Computed values

Within RPBE, diffusion of the pair of substitutional Cu and a vacancy on Al sites along the Σ5 (210)[001] symmetric tilt grain boundary in L12 Al3Sc (remark: not checked against measurements) is found to have a segregation energy relative to the same defect in bulk Al3Sc (negative = favourable) of -1.29 eV.